formula & case & theory & remark & result \\
\hline
polar orthorhombic (Pca21) ZrO$_{2}$ with La on 6.25% of the cation sites and H on 3.12% of the anion sites & fully relaxed at zero stress, one Zr$_{30}$La$_{2}$O$_{62}$H$_{2}$ special quasirandom structure, uniform switching path that exchanges the polar and spacer layers & HSE06 on r2SCAN+rVV10 geometries & - & computed band gap (at the transition state) 5.42 eV \\
tetragonal polymorph of HfO$_{2}$ (P42/nmc) with 3.12% of its cation sites taken by Si and 3.12% by Ce & fully relaxed Hf$_{30}$SiCeO$_{64}$ supercell, one special quasi-random structure & LDA & not checked against measurements; the tetragonal cell is distorted, and is tetragonal only on average & computed band gap (counting any defect levels) 2.27 eV \\
polar Pca2₁ orthorhombic ZrO$_{2}$ & +3% biaxially strained (101) film, homogeneous polarization reversal along the T-phase path & HSE06 on r2SCAN+rVV10 geometries & the tetragonal structure is distorted & computed band gap (at the transition state) 5.63 eV \\